First-principles data

- LiZnGe in P-6m2, r2SCAN structure: HSE06 + Boltzmann transport with a constant mean free path (remark: the same calculation in r2SCAN missed its lab check; so anisotropic that a polycrystal's value can lie far from the mean) apparent carrier concentration from the magnitude of the mean Hall coefficient at 295 K 0.720 ×10²² cm⁻³, carrier Hall mobility normalised to a mean free path of 1 nm at 295 K 3.42 cm² V⁻¹ s⁻¹
- TaBe12 in I4/mmm, DFT-r2SCAN optimised crystal structure: r²SCAN + Boltzmann transport with a constant mean free path (remark: this method missed its lab check) apparent carrier concentration from the magnitude of the mean Hall coefficient at 295 K 3.09 ×10²² cm⁻³, carrier Hall mobility normalised to a mean free path of 1 nm at 295 K 1.29 cm² V⁻¹ s⁻¹
- Pt2CdZn in P4/mmm, r2SCAN structure: LAK + Boltzmann transport with a constant mean free path (remark: the same calculation in r2SCAN missed its lab check) apparent carrier concentration from the magnitude of the mean Hall coefficient at 295 K 4.36 ×10²² cm⁻³, carrier Hall mobility normalised to a mean free path of 1 nm at 295 K 1.24 cm² V⁻¹ s⁻¹
- La3MgBi5 in P6_3/mcm, DFT-r2SCAN optimised crystal structure: HSE06 + Boltzmann transport with a constant mean free path (remark: the same calculation in r2SCAN missed its lab check; without dispersion, so weakly bound layers or chains may lie too far apart) apparent carrier concentration from the magnitude of the mean Hall coefficient at 295 K 1.24 ×10²² cm⁻³, carrier Hall mobility normalised to a mean free path of 1 nm at 295 K 1.63 cm² V⁻¹ s⁻¹
- fluorite-type PtGa2 in Fm-3m, r2SCAN structure: HSE06 + Boltzmann transport with a constant mean free path (remark: the same calculation in r2SCAN missed its lab check) apparent carrier concentration from the magnitude of the mean Hall coefficient at 295 K 11.7 ×10²² cm⁻³, carrier Hall mobility normalised to a mean free path of 1 nm at 295 K 0.659 cm² V⁻¹ s⁻¹
- CaBe2Ge2-type SrPt2As2, DFT-r2SCAN optimised crystal structure: r²SCAN + spin-orbit coupling + Boltzmann transport with a constant mean free path (remark: the same calculation in r2SCAN missed its lab check; so anisotropic that a polycrystal's value can lie far from the mean) apparent carrier concentration from the magnitude of the mean Hall coefficient at 295 K 4.69 ×10²² cm⁻³, carrier Hall mobility normalised to a mean free path of 1 nm at 295 K 0.754 cm² V⁻¹ s⁻¹
- B11 ZrAg, DFT-r2SCAN optimised crystal structure: HSE06 + Boltzmann transport with a constant mean free path (remark: the same calculation in r2SCAN missed its lab check) apparent carrier concentration from the magnitude of the mean Hall coefficient at 295 K 5.59 ×10²² cm⁻³, carrier Hall mobility normalised to a mean free path of 1 nm at 295 K 0.802 cm² V⁻¹ s⁻¹
- GeNb3S6 in P6_3/mcm, DFT-r2SCAN optimised crystal structure: PBEsol + Boltzmann transport with a constant mean free path (remark: the same calculation in r2SCAN missed its lab check; so anisotropic that a polycrystal's value can lie far from the mean) apparent carrier concentration from the magnitude of the mean Hall coefficient at 295 K 0.504 ×10²² cm⁻³, carrier Hall mobility normalised to a mean free path of 1 nm at 295 K 3.58 cm² V⁻¹ s⁻¹
- ScPd in Pm-3m, DFT-r2SCAN optimised crystal structure: r²SCAN + spin-orbit coupling + Boltzmann transport with a constant mean free path (remark: the same calculation in r2SCAN missed its lab check) apparent carrier concentration from the magnitude of the mean Hall coefficient at 295 K 14.8 ×10²² cm⁻³, carrier Hall mobility normalised to a mean free path of 1 nm at 295 K 0.532 cm² V⁻¹ s⁻¹
- Y2Ni3Si5 in Ibam, r²SCAN meta-GGA geometry, axes labelled b, a, c from longest to shortest: r²SCAN + spin-orbit coupling + Boltzmann transport with a constant mean free path (remark: the same calculation in r2SCAN missed its lab check) apparent carrier concentration from the magnitude of the mean Hall coefficient at 295 K 0.699 ×10²² cm⁻³, carrier Hall mobility normalised to a mean free path of 1 nm at 295 K 3.72 cm² V⁻¹ s⁻¹
- Ta4N5 in I4/m, DFT-r2SCAN optimised crystal structure: HSE06 + Boltzmann transport with a constant mean free path (remark: the same calculation in r2SCAN missed its lab check; so anisotropic that a polycrystal's value can lie far from the mean) apparent carrier concentration from the magnitude of the mean Hall coefficient at 295 K 0.851 ×10²² cm⁻³
- titanium diphosphide (TiP2) in Pnma, r2SCAN-optimized geometry with lattice parameters b < a < c: PBEsol + Boltzmann transport with a constant mean free path (remark: the same calculation in r2SCAN missed its lab check; so anisotropic that a polycrystal's value can lie far from the mean) apparent carrier concentration from the magnitude of the mean Hall coefficient at 295 K 0.557 ×10²² cm⁻³, carrier Hall mobility normalised to a mean free path of 1 nm at 295 K 3.11 cm² V⁻¹ s⁻¹
- Li2CuSn2 in I4_1/amd, DFT-r2SCAN optimised crystal structure: HSE06 + Boltzmann transport with a constant mean free path (remark: the same calculation in r2SCAN missed its lab check) apparent carrier concentration from the magnitude of the mean Hall coefficient at 295 K 1.14 ×10²² cm⁻³, carrier Hall mobility normalised to a mean free path of 1 nm at 295 K 3.07 cm² V⁻¹ s⁻¹
- calcium nickel nitride (CaNiN) in P4_2/mmc, DFT-r2SCAN optimised crystal structure: HSE06 + Boltzmann transport with a constant mean free path (remark: the same calculation in r2SCAN missed its lab check; so anisotropic that a polycrystal's value can lie far from the mean; numerically unsure, as it hardly conducts in one direction) apparent carrier concentration from the magnitude of the mean Hall coefficient at 295 K 5.00 ×10²² cm⁻³
- CaAu2Ge2 in I4/mmm, r2SCAN structure: HSE06 + Boltzmann transport with a constant mean free path (remark: the same calculation in r2SCAN missed its lab check) apparent carrier concentration from the magnitude of the mean Hall coefficient at 295 K 8.09 ×10²² cm⁻³, carrier Hall mobility normalised to a mean free path of 1 nm at 295 K 0.535 cm² V⁻¹ s⁻¹
- Zr2CuGe4 in Cmcm, r²SCAN meta-GGA geometry, axes labelled b, a, c from longest to shortest: r²SCAN + Boltzmann transport with a constant mean free path (remark: this method missed its lab check; so anisotropic that a polycrystal's value can lie far from the mean) apparent carrier concentration from the magnitude of the mean Hall coefficient at 295 K 0.685 ×10²² cm⁻³, carrier Hall mobility normalised to a mean free path of 1 nm at 295 K 3.94 cm² V⁻¹ s⁻¹
- Sc3TlB in Pm-3m, r2SCAN structure: r²SCAN + spin-orbit coupling + Boltzmann transport with a constant mean free path (remark: the same calculation in r2SCAN missed its lab check) apparent carrier concentration from the magnitude of the mean Hall coefficient at 295 K 1.14 ×10²² cm⁻³, carrier Hall mobility normalised to a mean free path of 1 nm at 295 K 2.76 cm² V⁻¹ s⁻¹
- Nb4N5 in I4/m, DFT-r2SCAN optimised crystal structure: PBEsol + Boltzmann transport with a constant mean free path (remark: the same calculation in r2SCAN missed its lab check; so anisotropic that a polycrystal's value can lie far from the mean) apparent carrier concentration from the magnitude of the mean Hall coefficient at 295 K 1.31 ×10²² cm⁻³, carrier Hall mobility normalised to a mean free path of 1 nm at 295 K 3.24 cm² V⁻¹ s⁻¹
- Mo3B2 in P4/mbm, r2SCAN structure: HSE06 + Boltzmann transport with a constant mean free path (remark: the same calculation in r2SCAN missed its lab check) apparent carrier concentration from the magnitude of the mean Hall coefficient at 295 K 6.05 ×10²² cm⁻³, carrier Hall mobility normalised to a mean free path of 1 nm at 295 K 1.17 cm² V⁻¹ s⁻¹
- YNi4B in P6/mmm, r2SCAN structure: LAK + Boltzmann transport with a constant mean free path (remark: the same calculation in r2SCAN missed its lab check; so anisotropic that a polycrystal's value can lie far from the mean) apparent carrier concentration from the magnitude of the mean Hall coefficient at 295 K 27.1 ×10²² cm⁻³, carrier Hall mobility normalised to a mean free path of 1 nm at 295 K 0.146 cm² V⁻¹ s⁻¹
- AgAuZn2 in Fm-3m, DFT-r2SCAN optimised crystal structure: LAK + Boltzmann transport with a constant mean free path (remark: the same calculation in r2SCAN missed its lab check) apparent carrier concentration from the magnitude of the mean Hall coefficient at 295 K 11.8 ×10²² cm⁻³, carrier Hall mobility normalised to a mean free path of 1 nm at 295 K 0.616 cm² V⁻¹ s⁻¹
- CsCl-type CaPd in Pm-3m, DFT-r2SCAN optimised crystal structure: PBEsol + Boltzmann transport with a constant mean free path (remark: the same calculation in r2SCAN missed its lab check) apparent carrier concentration from the magnitude of the mean Hall coefficient at 295 K 5.44 ×10²² cm⁻³, carrier Hall mobility normalised to a mean free path of 1 nm at 295 K 0.693 cm² V⁻¹ s⁻¹
- IrGe in Pnma, r2SCAN-optimized geometry with lattice parameters b < a < c: r²SCAN + spin-orbit coupling + Boltzmann transport with a constant mean free path (remark: the same calculation in r2SCAN missed its lab check; so anisotropic that a polycrystal's value can lie far from the mean) apparent carrier concentration from the magnitude of the mean Hall coefficient at 295 K 3.25 ×10²² cm⁻³, carrier Hall mobility normalised to a mean free path of 1 nm at 295 K 1.62 cm² V⁻¹ s⁻¹
- Co2Al9 in P2_1/c, structure optimized with r2SCAN, axes chosen so that c > b > a: HSE06 + Boltzmann transport with a constant mean free path (remark: the same calculation in r2SCAN missed its lab check; so anisotropic that a polycrystal's value can lie far from the mean) apparent carrier concentration from the magnitude of the mean Hall coefficient at 295 K 1.44 ×10²² cm⁻³, carrier Hall mobility normalised to a mean free path of 1 nm at 295 K 1.58 cm² V⁻¹ s⁻¹